When the (100) surface of Co2NiAl5 (I4mm) (7.9 Å film) is calculated with v2-sregTM, the average DOS within approximately ±0.2 eV of the Fermi level is 0.533 states/eV per atom.
When the (11-20) surface of ZrTa3Al2C2 (P3m1) (4.7 Å film) is calculated with r²SCAN+SOC, the average DOS within approximately ±0.2 eV of the Fermi level is 0.550 states/eV per atom.
We ran r²SCAN on the (100) surface of HfNiSi2 (P4/nmm) (3.7 Å film) (remark: doubtful) and found that its average DOS within approximately ±0.2 eV of the Fermi level is 0.575 states/eV per atom.
We ran LDA (VWN) on a (10-10) thin film of La2Ir (about 11 Å thick, with Lu for the outermost La) and found that its average DOS within approximately ±0.2 eV of the Fermi level is 0.723 states/eV per atom.
When the (11-20) surface of RhAl3 (P63/mmc) (6.4 Å film) is calculated with HSE, the average DOS within approximately ±0.2 eV of the Fermi level is 0.288 states/eV per atom.
We ran r²SCAN on Mn2Fe4Co (R3m) and found that its average DOS within approximately ±0.2 eV of the Fermi level is 0.681 states/eV per atom, its near-EF spin polarization is -56.25 % and its maximum local spin moment is 3.564 μ_B.
We ran HSE on the (001) surface of Cr2Hf2C3 (C2/m) (4.8 Å film) and found that its average DOS within approximately ±0.2 eV of the Fermi level is 0.361 states/eV per atom, its near-EF spin polarization is -13.70 % and its maximum local spin moment is 1.896 μ_B.
We ran GGA-PBEsol on the (110) surface of PdNiCu4 (P4/mmm) (9.4 Å film) (remark: doubtful) and found that its average DOS within approximately ±0.2 eV of the Fermi level is 0.541 states/eV per atom.
When ScInO (R-3m) is calculated with DFT-LDA, the average DOS within approximately ±0.2 eV of the Fermi level is 0.362 states/eV per atom.
When the (110) surface of CaRhBi (Pnma) (7.9 Å film) is calculated with GGA-PBEsol, the average DOS within approximately ±0.2 eV of the Fermi level is 0.798 states/eV per atom.
We ran r²SCAN+SOC on the (110) surface of Ta3Ru2Al (P4/mmm) (8.4 Å film) and found that its average DOS within approximately ±0.2 eV of the Fermi level is 0.552 states/eV per atom.
When Nb5Pd2 (I4/mmm) is calculated with rev-vdW-DF2, the average DOS within approximately ±0.2 eV of the Fermi level is 0.908 states/eV per atom.